Computed values

Within LC-ωPBE-D3(BJ)/SMD//B3LYP-D4, Si–O cleavage by H3PO4 at SiF2-O in the SiF2O(SiH2O)2 ring (strained-SiO2 cluster model, aqueous) (3 added explicit waters, c(etchant) = 1 mol/L, along the associative path) (remark: this method missed its lab check) is found to have a free energy of intermediate 1 (adduct) at 25 °C with respect to the separated reactants of 24.6 kJ mol⁻¹.
the cleavage of the Si–O bond in the borosilicate glass model cluster SiF3-OB(OH)2 by aqueous H3PO4 (3 added explicit waters, c(etchant) = 1 mol/L, along the associative path) was studied in LC-ωPBE-D3(BJ)/SMD//B3LYP-D4 (remark: this method missed its lab check), where its free energy of intermediate 1 (adduct) at 25 °C with respect to the separated reactants equals -2.7 kJ mol⁻¹.
F⁻-mediated splitting of SiF3-Ge(SiH3)3 (SiGe model cluster) at its Si–Ge bond under aqueous conditions (3 added explicit waters, c(etchant) = 1 mol/L, along the associative path) was studied in LC-ωPBE-D3(BJ)/SMD//B3LYP-D4 (remark: this method missed its lab check), where its free energy of intermediate 1 (adduct) at 25 °C with respect to the separated reactants equals -19.7 kJ mol⁻¹, its Gibbs free energy change ΔG on going from the separated reactants to the second TS (Si–O bond formation) at 25 °C equals 0.9 kJ mol⁻¹, its relative Gibbs energy of the adduct INT2 (25 °C, separated reactants as zero) equals -10.8 kJ mol⁻¹, its free energy at 25 °C of the third activated complex (cleavage of the Si-Ge bond) with the separated reactants taken as zero equals 20.6 kJ mol⁻¹, its Gibbs free energy of intermediate 3 (bond cleaved, new group on the central atom) relative to the separated reactants at 25 °C equals 6.0 kJ mol⁻¹ and its ΔG_INT4 relative to infinitely separated reactants (bond cleaved, new group on the centre), 25 °C equals 9.1 kJ mol⁻¹.
Within LC-ωPBE-D3(BJ)/SMD//B3LYP-D4, the aqueous cleavage of the Hf-N bond of Hf(NH2)3-NHHf(NH2)3 (a cluster model of a nitrogen-rich nitride of Hf) by F⁻ (3 additional explicit water molecules, 1 M etchant, pathway in which the metal first binds the incoming group) (remark: this method missed its lab check; includes the metal's uptake of water; the metal may hold too few waters; forms with a further bridge, which can be much lower, were left out) is found to have a Gibbs free energy of the first intermediate (bond intact, new non-water ligand on the metal) relative to the separated reactants at 25 °C of -337.1 kJ mol⁻¹, a TS2 free energy referenced to the free reactants (H-transfer step, T = 25 °C) of -311.8 kJ mol⁻¹, a relative free energy of the bond-intact second intermediate bearing a new non-aqua ligand on the metal (25 °C, sum of isolated reactants set to zero) of -319.2 kJ mol⁻¹ and a free energy at 25 °C of the third activated complex (cleavage of the Hf-N bond) with the separated reactants taken as zero of -279.8 kJ mol⁻¹.
Within ωB97M-V/C-PCM//B3LYP-D4, the aqueous cleavage of the Ge-O bond of Ge(OH)3-OGe(OH)3 (a cluster model of GeO2) by HF2⁻ (3 further explicit waters, etchant at 1 mol/L, associative path) (remark: this method missed its lab check) is found to have a free energy of intermediate 1 (adduct) at 25 °C with respect to the separated reactants of -12.5 kJ mol⁻¹.
the aqueous cleavage of the Si-Si bond of SiF3-SiH2CH3 (a cluster model of carbon-doped silicon) by F⁻ (3 further explicit waters, etchant at 1 mol/L, associative path) was studied in ωB97M-V/C-PCM//B3LYP-D4 (remark: this method missed its lab check), where its free energy of intermediate 1 (adduct) at 25 °C with respect to the separated reactants equals -19.1 kJ mol⁻¹, its Gibbs free energy change ΔG on going from the separated reactants to the second TS (Si–O bond formation) at 25 °C equals 0.3 kJ mol⁻¹, its relative Gibbs energy of the adduct INT2 (25 °C, separated reactants as zero) equals -1.0 kJ mol⁻¹, its Gibbs energy of the third transition state relative to the separated reactants (Si-Si breaks and H transfer, 25 °C) equals 75.1 kJ/mol and its ΔG(separated reactants → product complex) at 25 °C equals -140.3 kJ mol⁻¹.
Within PBE0-D3(BJ)/SMD//B3LYP-D4, the cleavage of the Ge–O bond of the germanium silicate cluster model GeF3-OSi(OH)3 by HF2⁻ in water (3 added explicit waters, c(etchant) = 1 mol/L, along the associative path) (remark: this method missed its lab check) is found to have a free energy of intermediate 1 (adduct) at 25 °C with respect to the separated reactants of -60.7 kJ mol⁻¹, a Gibbs free energy change ΔG on going from the separated reactants to the second TS (Ge–O bond formation) at 25 °C of -43.1 kJ mol⁻¹, a relative Gibbs energy of the adduct INT2 (25 °C, separated reactants as zero) of -72.0 kJ mol⁻¹, a ΔG(separated reactants → TS3) at 25 °C with 3 H transfers in TS3 of -59.5 kJ mol⁻¹, a ΔG(INT3, adduct) vs. separated reactants at 25 °C of -61.4 kJ mol⁻¹ and a ΔG‡ of TS4 (Ge–O bond scission) measured from the separated reactants at 25 °C of -38.6 kJ mol⁻¹.
Within DLPNO-CCSD(T)/CBS//B3LYP-D4 plus ωB97M-V/SMD solvation, cleavage of the Si-C bond in SiF3-CH2F by aqueous F⁻, a cluster model for as-deposited and plasma-treated low-k dielectrics (3 added explicit waters, c(etchant) = 1 mol/L, along the associative path) (remark: this method missed its lab check) is found to have a free energy of intermediate 1 (adduct) at 25 °C with respect to the separated reactants of -34.4 kJ mol⁻¹, a Gibbs free energy change ΔG on going from the separated reactants to the second TS (Si–O bond formation) at 25 °C of -13.5 kJ mol⁻¹, a relative Gibbs energy of the adduct INT2 (25 °C, separated reactants as zero) of -18.0 kJ mol⁻¹, a TS3 ΔG relative to infinitely separated reactants, Si-C cleavage and H transfer, 25 °C of 94.8 kJ mol⁻¹ and a ΔG(separated reactants → product complex) at 25 °C of -142.7 kJ mol⁻¹.
H2PO4⁻-mediated Mo–O bond scission in the MoO3 model cluster MoO2(OH)-OMoO2OH in water (3 additional explicit water molecules, 1 M etchant, pathway in which the metal first binds the incoming group) was studied in LC-ωPBE-D3(BJ)/SMD//B3LYP-D4 (remark: this method missed its lab check; includes the metal's uptake of water; the metal may hold too few waters; forms with a further bridge, which can be much lower, were left out), where its Gibbs free energy of the first intermediate (bond intact, new non-water ligand on the metal) relative to the separated reactants at 25 °C equals -46.3 kJ mol⁻¹, its TS2 free energy referenced to the free reactants (H-transfer step, T = 25 °C) equals -13.9 kJ mol⁻¹, its relative free energy of the bond-intact second intermediate bearing a new non-aqua ligand on the metal (25 °C, sum of isolated reactants set to zero) equals -37.9 kJ mol⁻¹ and its free energy at 25 °C of the third activated complex (cleavage of the Mo-O bond) with the separated reactants taken as zero equals -12.4 kJ mol⁻¹.
Within r²SCAN-D4/SMD//B3LYP-D4, Ga-Sb bond oxidation in an aqueous medium with Br2 as the oxidizing agent (GaSb represented by a Ga(OH)2(H2O)-SbH2 cluster) (3 more waters included explicitly, 1 mol dm⁻³ etchant, oxidation proceeds stepwise) (remark: this method missed its lab check; includes the metal's uptake of water; the metal may hold too few waters) is found to have a Gibbs energy of I1 relative to the free reactants, with the bond whole and no new non-water group on the metal once the oxidant has split, at 25 °C of -173.5 kJ mol⁻¹, a second-intermediate Gibbs free energy relative to the reactant asymptote, with the bond whole and no new group other than water on the metal after the oxidant has split, 25 °C of -211.7 kJ mol⁻¹ and a ΔG(separated reactants → product complex) at 25 °C of -272.4 kJ mol⁻¹.